First-principles data

Crystal, Symmetry, Theory, Remark, Formation energy referenced to the P-1 phases of PdCu4Ni2 and PdFe4Ni2 [meV atom⁻¹]
PdFe2Cu2Ni2, P-1, HSE06, doubtful: it includes the strain energy of another functional's geometry, -51.16